Computed values

Q: What does r²SCAN give for Ga substituting for Hg (GaHg) in trigonal HgGeTe (P3m1) (11.1% Ga doping)?
A: The mean density of states in a window of roughly ±0.4 eV centred on E$_{F}$ is 0.260 states/eV per atom.

Q: What does OFR2 give for Al substituting for Mn (AlMn) in Heusler MnCo$_{2}$Ge (25% Al doping)?
A: The mean density of states in a window of roughly ±0.4 eV centred on E$_{F}$ is 0.321 states/eV per atom, the spin polarization near the Fermi level is 75.36 %, the total spin magnetic moment of the cell is 16.03 μB and the maximum atom-resolved spin moment is 3.085 μB.

Task: estimate the HISS result for W3RhB3 (Cmcm).
Answer: mean density of states in a window of roughly ±0.4 eV centred on E$_{F}$ 0.301 states/eV per atom

Task: estimate the DFT-LDA result for IrAg2Zn8 (Immm).
Answer: mean density of states in a window of roughly ±0.4 eV centred on E$_{F}$ 0.254 states/eV per atom

Q: What does GGA-PBEsol give for tetragonal MgZr$_{9}$In$_{2}$ (P4/mmm)?
A: The mean density of states in a window of roughly ±0.4 eV centred on E$_{F}$ is 0.936 states/eV per atom.

Q: What does HSE give for hexagonal SrCo$_{2}$Ga$_{9}$ (P6/mmm) (remark: doubtful)?
A: The mean density of states in a window of roughly ±0.4 eV centred on E$_{F}$ is 0.154 states/eV per atom.

Q: What does r²SCAN give for a neutral Au self-interstitial (Au$_{i}$) in orthorhombic Sr$_{2}$AuZn$_{3}$ (Fmmm) (36-atom supercell)?
A: The mean density of states in a window of roughly ±0.4 eV centred on E$_{F}$ is 0.588 states/eV per atom.

Q: What does BEEF-vdW give for Sb substituting for Ni (SbNi) (site 1 of 2) in tetragonal Ni$_{3}$GeS$_{4}$ (I-42m) (1 of 12 replaced)?
A: The mean density of states in a window of roughly ±0.4 eV centred on E$_{F}$ is 0.719 states/eV per atom.